Computed values

- β-Ga2O3 (C2/m), Ca on Ga's site next to Zr on Ga's site, charge 0, on the Ga site with 6 O at 1.94 to 2.07 Å: DFT-r2SCAN (remark: such values missed their lab check) initial-state chemical shift of the oxygen 1s binding energy for one atom 3.4 Å from the centre of the defect, referenced to the perfect lattice 0.29 eV, initial-state chemical shift of the oxygen 1s binding energy for one atom 3.5 Å from the centre of the defect, referenced to the perfect lattice 0.06 eV, initial-state O 1s core-level binding energy shift relative to pristine bulk for an atom 3.6 Å from the defect center (3rd highest value among 3 inequivalent site types at that distance) -0.81 eV, oxygen 1s initial-state chemical shift in binding energy, referenced to the perfect lattice, for the atom with the 2nd highest value among 3 distinct kinds lying 3.6 Å from the centre of the defect -0.53 eV, initial-state O 1s BE shift vs. pristine bulk (one atom at 3.6 Å from the defect center, highest-valued of 3 distinct environments there) 0.26 eV
- monoclinic hafnium(IV) oxide, Y on the Hf site adjacent to C on the O site, q = +3, 3-fold coordinated O site, host O–Hf bond lengths 2.04–2.14 Å: DFT-r2SCAN (remark: such values missed their lab check) initial-state chemical shift of the oxygen 1s binding energy for one atom 4.3 Å from the centre of the defect, referenced to the perfect lattice 0.69 eV, initial-state chemical shift of the oxygen 1s binding energy for one atom 4.5 Å from the centre of the defect, referenced to the perfect lattice 0.87 eV, initial-state chemical shift of the oxygen 1s binding energy for one atom 4.8 Å from the centre of the defect, referenced to the perfect lattice 0.76 eV